Computed values

PBEsol predicts that In2AlGaO4 (C2) has a ⟨d_NN⟩ (O site, 2-fold coordination) of 1.843 Å.